| formula | space group | system | theory | remark | specific surface energy [J/m²] |
|---|---|---|---|---|---|
| monoclinic RhAsP(100) slab | P2_1 | 16.2 Å thick film | rSCAN | doubtful: it includes the strain energy of another functional's geometry | 1.09 |
| SrGe2 | R-3m | (11-20) surface, 6.2 Å film | HSE06 | doubtful: it includes the strain energy of another functional's geometry | 0.62 |
| CdF2 | P42/mnm | (110) surface, 14.5 Å film | r²SCAN+SOC | - | 0.51 |
| trigonal MgLaNi2P2(11-20) slab | P-3m1 | 4.0 Å thick film | r2SCAN | - | 1.13 |
| CoCrO4 | Cmcm | (110) surface, 8.9 Å film | r²SCAN+rVV10 | doubtful: it includes the strain energy of another functional's geometry | 1.71 |
| Pd3Au2In2Sn | R3m | (11-20) surface, 6.6 Å film | PBEsol | - | 1.02 |
| TbGa2 | P6/mmm | (11-20) surface, 4.2 Å film | MACE-MPA-0 (machine-learned potential) | - | 1.11 |
| cubic AgAl(001) slab | Fd-3m | 8.0 Å thick film | PET-OMat-S (machine-learned potential) | - | 0.94 |
| tetragonal LaZr2Ga2(100) slab | I4/mmm | 8.5 Å thick film | HSE06 | doubtful: it includes the strain energy of another functional's geometry | 1.51 |
| L21 TiNi2Sn(110) slab | - | 4.3 Å thick film | HSE06 | doubtful: it includes the strain energy of another functional's geometry | 1.67 |
| monoclinic V2Ti2O7(010) slab | C2/m | 8.6 Å thick film | PBEsol | - | 0.92 |
| scheelite ScVO4(001) slab | - | 7.9 Å thick film | LDA | doubtful: it includes the strain energy of another functional's geometry | 0.91 |